Simulation summary

GeCl$_4$ on unpassivated RuAl(110) (coverage 1.00 per nm², reacted: split into GeCl (on Ru) and 3 × Cl (on Al and Ru), 3 Ge-Cl bonds opened) was studied in r2SCAN+rVV10, where its nonlocal dispersion component of E$_{ads}$ equals -0.67 eV. Within r²SCAN, an O vacancy in amorphous In-Ga-Zn oxide (In:Ga:Zn = 2:1:3) (27 sampled sites that can trap electrons, Fermi level at the conduction band minimum) (remark: a learned potential made the glass; not checked against measurements) is found to have a proportion of sites with a stable charge of +2 of 93 % and a proportion of sites with a stable charge of 0 of 7 %.